Crystal & Space group & Case & Theory & Remark & Result \\
\hline
titanium & P6$_{3}$/mmc & boron atoms inserted at random interstitial positions, concentration of 12.0 per 100 host sites & PBEsol & the lattice partly rebuilt itself on relaxing; a cell changed shape, which a film might not allow & root-mean-square displacement of atoms from their ideal lattice positions 0.38 angstrom; largest principal strain against the perfect crystal at equal volume (in any cell, uncertain by up to 2 points) 3.3 %; average interstitial–Ti coordination number 7.2 \\
niobium disilicide & P6$_{2}$22 & randomly located silicon vacancy defects (V_Si), 9% of Si sites, equivalent to 5.8 per 100 total lattice sites & PBEsol & - & root-mean-square displacement of atoms from their ideal lattice positions 0.06 angstrom; largest principal strain against the perfect crystal at equal volume (in any cell, uncertain by up to 2 points) 0.4 % \\